α-cristobalite SiO2(101) with 4.9 single silanols per nm², band of the O-H stretch of weakly hydrogen-bonded OH bonded to Si (the lower in wavenumber of 2 such; one mode per cell) at the reacting site before the step O-HfBr3* + NH3 → O-HfBr2(NH2)* + HBr (earlier: HfBr4 binds at O-H and loses Br as HBr), 1.6 nm² cell by r²SCAN+rVV10 → avg. bond length (stretching bonds) 0.969 Å, longitudinal interatomic force constant (Cartesian IFC) of the bond 45.1 eV/Å², hydrogen-bonding distance r(H···Br) 2.40 Å
hydroxylated monoclinic HfO2(-111), with 2.3 terminal OH and 2.3 bridging OH per nm², band of the antisymmetric Hf-O stretch of O bonded to three Hf and Ru (mixed with the Hf-O stretch of O bonded to two Hf and Ru; the lower in wavenumber of 2 such; 2 modes per cell) at the reacting site after the step O-H* + RuCp2 → O-Ru(C5H5)* + CpH, 1.3 nm² cell by DFT (PBEsol) (remark: the product may have lower forms) → avg. bond length (stretching bonds) 2.203 Å
bare (10-10) surface of GaN, band of the Ga-Cl stretch of Cl bonded to Ga (one mode per cell) at the reacting site after the step MoO2Cl2 → MoO2Cl* + Cl*, simulation cell of 1.0 nm² by r²SCAN+rVV10 (remark: the product may have lower forms) → avg. bond length (stretching bonds) 2.155 Å, longitudinal interatomic force constant (Cartesian IFC) of the bond 11.7 eV/Å²
a-InGaZnO4 (6.9 OH/nm²), band of the O-H stretch of OH bonded to Ga (one mode per cell) at the reacting site before the step O-H* + WF6 → O-WF5* + HF, simulation cell of 1.2 nm² by r²SCAN+rVV10 (remark: one small patch, and a learned potential made the glass) → avg. bond length (stretching bonds) 0.961 Å, longitudinal interatomic force constant (Cartesian IFC) of the bond 50.2 eV/Å²
bare Ru(0001), band of the antisymmetric C-H stretch of CH3 bonded to three Ru (2 modes per cell) at the reacting site after the step GaMe3 → GaMe2* + Me*, 1.0 nm² cell by rev-vdW-DF2 (remark: the product may have lower forms) → avg. bond length (stretching bonds) 1.125 Å
bare W(110), band of the Ru-C stretch of C bonded to O, Ru and two W (the lower in wavenumber of 2 such; one mode per cell) at the reacting site after the step Ru(dmbd)(CO)3 → Ru(dmbd)(CO)2* + CO* (dmbd = 2,3-dimethylbutadiene), 1.1 nm² cell by r²SCAN+rVV10 (remark: the product may have lower forms) → avg. bond length (stretching bonds) 1.945 Å, longitudinal interatomic force constant (Cartesian IFC) of the bond 9.7 eV/Å², relative contribution of the named vibration to the band 12 %
hydroxylated α-Al2O3(0001), with 15.3 bridging OH per nm², band of the O-H stretch of hydrogen-bonded OH bonded to two Al and Ru (the higher in wavenumber of 2 such; one mode per cell) at the reacting site after the step O-H* + Ru(EtCp)2 → O-Ru(EtCp)* + EtCpH, 1.4 nm² cell by rev-vdW-DF2 (remark: the product may have lower forms) → avg. bond length (stretching bonds) 0.980 Å
Si(100)-(2×1) surface made up of H–Si–Si–OH dimers with all OH groups on one side of the row, band of the Si-O stretch of OH bonded to Si (mixed with the motion of the slab's own bonds; 4 modes per cell), simulation cell of 1.2 nm² by rev-vdW-DF2 → avg. bond length (stretching bonds) 1.685 Å
Mo(110) with no preadsorbed species, band of the symmetric C-H stretch of CH3 bonded to three Mo (one mode per cell) at the reacting site after the step NMe2* → NMe* + CH3* (earlier: NMe2 is adsorbed alone), simulation cell of 1.1 nm² by rev-vdW-DF2 (remark: the product may have lower forms) → avg. bond length (stretching bonds) 1.130 Å
bare (110) surface of InP, band of the antisymmetric C-H stretch of CH3 bonded to N (the lower in wavenumber of 2 such; one mode per cell) at the reacting site after the step SiMe3(NMe2) → SiMe3* + NMe2*, simulation cell of 1.5 nm² by rev-vdW-DF2 (remark: the product may have lower forms) → avg. bond length (stretching bonds) 1.114 Å
(0001) surface of β-Si3N4 bearing 6.0 NH2 and 6.0 NH per square nanometer, band of the antisymmetric N-H stretch of weakly hydrogen-bonded NH2 bonded to Hf and Si (one mode per cell) at the reacting site after the step N-H* + HfBr4 → N-HfBr3* + HBr, simulation cell of 1.5 nm² by rev-vdW-DF2 (remark: the product may have lower forms) → avg. bond length (stretching bonds) 1.025 Å
bare Ir(111), band of the symmetric C-H stretch of CH3 bonded to Pt (2 modes per cell) at the reacting site after the step Pt(MeCp)Me3 → Pt(MeCp)Me2* + Me*, 1.0 nm² cell by r²SCAN+rVV10 (remark: other bonds also changed, which the equation doesn't show; the product may have lower forms) → avg. bond length (stretching bonds) 1.093 Å, longitudinal interatomic force constant (Cartesian IFC) of the bond 30.4 eV/Å²
GaAs(110), with one OH on each top Ga and one H on each top As, band of the symmetric Si-C stretch of CH3 bonded to Si (one mode per cell) at the reacting site after the step O-H* + SiMe3(NMe2) → O-SiMe3* + HNMe2, 1.4 nm² cell by DFT (PBEsol) (remark: the product may have lower forms) → avg. bond length (stretching bonds) 1.875 Å
bare Rh(111), band of the symmetric Rh-O stretch of O bonded to three Rh (2 modes per cell) at the reacting site after the step O2 → O* + O* (O2 dissociates at its O-O bond), 1.0 nm² cell by DFT (PBEsol) (remark: the product may have lower forms) → avg. bond length (stretching bonds) 1.978 Å
AlN(10-10), with one OH on each top Al and one H on each top N, band of the C-H stretch of CH3 bonded to N (the 3rd highest in wavenumber of 3 such; one mode per cell) at the reacting site after the step O-H* + Hf(NMe2)4 → O-Hf(NMe2)3* + HNMe2, 0.9 nm² cell by DFT (PBEsol) (remark: the product may have lower forms) → avg. bond length (stretching bonds) 1.115 Å
hydroxylated hexagonal La2O3(0001), with 10.0 OH per nm², band of the Hf-O stretch of O bonded to Hf and three La (mixed with the skeletal bend at La bonded to eight O; one mode per cell) at the reacting site after the step O-HfCl3* + H2O → O-HfCl2(OH)* + HCl (earlier: HfCl4 binds at O-H and loses Cl as HCl), 1.2 nm² cell by rev-vdW-DF2 (remark: one of several forms of this termination; the product may have lower forms) → avg. bond length (stretching bonds) 1.974 Å